Calculated properties

## a 6-atom Fe cluster on bare GaN(10-10), lowest form found, unreacted with the surface
r2SCAN+rVV10 results
remark: this method missed its lab check; a larger cell may hold a lower, longer shape; rests on an intact structure that is metastable against reacting with the surface; the flat form isn't level
reaction energy for dissociation into adsorbed fragments of 4 and 2 atoms: 1.31 eV